With LDA, we obtain for the (10-11) surface plane of Pt-Cu compound PtCu [R-3m] (6.9 Å slab) a N(E) within ~0.2 eV of E_F of 0.861 states/eV per atom.